{"formula": "Y₃AgAu₂Zn₂In", "sg": "Amm2", "xc": "r2SCAN meta-GGA", "resistivity times mean free path along worst axis [×10⁻¹⁶ Ω m²]": 34.5}